Calculations on Sn replacing Al in rhombohedral aluminium fluoride with DD-RSH-CAM (remark: this method missed its lab check) yield a most positive stable charge of 1 e and a lowest stable charge state q of -1 e.
With rev-vdW-DF2, we obtain for an adlayer of OH on Al/Ir-terminated IrAl(110) (1.02 nm² cell) a work function at an adsorbate density of 1.0 nm⁻² of 4.71 eV, an average net Bader charge on each adsorbate at 1.0 nm^-2 of -0.81 e, a work function at an adsorbate density of 3.9 nm⁻² of 3.47 eV and an average net Bader charge on each adsorbate at 3.9 nm^-2 of -0.82 e.
With PBE0-D3(BJ)//ωB97X-D3(BJ), we obtain for the electron-induced dipolar dissociation of gaseous ReCl3 into Cl⁻ and ReCl2⁺ (remark: not checked against measurements) an E_th (thermochemical, 0 K) of 8.63 eV.
With r2SCAN+rVV10//rev-vdW-DF2, we obtain for SiCl2N(C(CH3)(NCH3))(CH3) adsorbed on Ni-terminated δ-Ni2Si(100) (axes b < a < c) (remark: the same calculation in rev-vdW-DF2 missed its lab check) a formation energy with respect to gaseous CH4, NH3, SiH4, HCl and H2 of 0.11 eV.
With transition-state theory on ωB97M-V//r2SCAN+rVV10, we obtain for the reaction O-[C3H9Si]* + Zr(NMe2)4 → O-Zr(NMe2)3* + [C3H9Si]NMe2 (Zr(NMe2)4 = tetrakis(dimethylamido)zirconium) at a full inhibitor layer of (dimethylamino)trimethylsilane (bound by SiMe3(NMe2) + H* → SiC3H9* + C2H7N; 2.8 per nm²), less one molecule per cell, on amorphous SiO2 with 4.1 OH per 100 Å² of surface (in-plane cell area 1.45 nm², pressure of the gas 10 Pa) (remark: not checked against measurements; one patch of a glass that a learned potential made; the slab has a lower form; with estimated vibrations) a common logarithm of the net per-site reaction rate in s⁻¹ at 150 °C, competition from other reactions ignored of -21.6, a common logarithm of the net per-site reaction rate in s⁻¹ at 250 °C, competition from other reactions ignored of -18.5 and a common logarithm of the net per-site reaction rate in s⁻¹ at 350 °C, competition from other reactions ignored of -16.3.
Calculations on the gas-phase reaction PBr3 → PBr2 + Br with a collision-limit estimate on CCSD(T)//PBE0-D3(BJ) (remark: not checked against measurements) yield a log10(k∞,max/s⁻¹) at 200 °C of -10.1, a log10(k∞,max/s⁻¹) at 300 °C of -5.4 and a log10(k∞,max/s⁻¹) at 400 °C of -2.1.
Calculations on ordinary Zr–O bond in the vicinity of the interface of amorphous ZrO2 on amorphous SiO2 (2.1 Å into the amorphous ZrO2 from interface 1, total charge 0, reaction: Zr-O + H2O → Zr-OH + H-O) with r2SCAN meta-GGA (remark: one path at one site in one model; the bonds that change differ from those named; an end point may not be fully relaxed; may include a change elsewhere in the stack; more than one step, with one saddle converged; not checked against measurements) yield a transition-state energy relative to the isolated neutral site and gas-phase H2O of 1.16 eV.
Calculations on Al(C2H5)2Cp adsorbed on Al-terminated RuAl(100) with rev-vdW-DF2 (remark: this method missed its lab check) yield a formation energy (against Al(C2H5)2Cp(g)) of -1.81 eV and a formation energy w.r.t. Al(s) + CH4(g) + H2(g) of 6.82 eV.
Calculations on the reaction Co(cyclo[CCHCHCHCH])* → Co* + cyclo[CCHCHCHCH]* on Co/Si-terminated CoSi(100) precovered with 15.4 Si per nm² (slab cell with a surface area of 1.17 nm²) with RPBE//rev-vdW-DF2 (remark: the surface itself rearranges; the layer rearranges into a higher form than its reference, and a lower one may exist; the barrier may be too high, as the path starts above the reactants' lowest state; the saddle has no imaginary mode on a rigid slab) yield an activation energy of the reverse reaction from the separately adsorbed products of 2.10 eV.
With B2GP-PLYP-D3(BJ)//ωB97X-D3(BJ), we obtain for the gas-phase dipolar dissociation e⁻ + BeF → Be⁺ + F⁻ + e⁻ (remark: not checked against measurements) an E_th (thermochemical, 0 K) of 11.49 eV.
With r2SCAN meta-GGA, we obtain for Ti migration by the vacancy mechanism in NiAl (Pm-3m) (on Ni's site, paired with a vacancy of Ni) (remark: this method missed its lab check; an upper bound) a diffusion activation energy at constant vacancy concentration of 2.72 eV.
Calculations on a surface O atom (bonded to H and Ti, and to Ti of the adsorbate; donating an H bond to O; level with the adsorbate-free surface's top heavy atom) beside the adsorbed product of the step O-Ti(OiPr)3* + O3 → O-Ti(OiPr)2(OCMe2-OOOH)* (earlier: Ti(OiPr)4 binds at O-H and loses OiPr as iPrOH) on hydroxylated (001) face of anatase-phase TiO2 bearing 4.7 terminal OH groups per square nanometer (coverage 0.78 × 10¹⁴ cm⁻²) with r2SCAN ΔSCF on r2SCAN+rVV10 geometries (remark: its lab check passed, but had no case like this; the real surface's full reconstruction is left out; the product may have lower forms) yield a BE(O 1s) relative to E_vac of the surface prior to adsorption (single-line experimental calibration) of 536.83 eV, an O 1s core-level shift with respect to the substrate line of 1.18 eV, an O 1s XPS shift due to initial-state effects, measured from the substrate's own peak of 0.08 eV and a final-state contribution to the O 1s core-level shift relative to the substrate peak of 1.10 eV.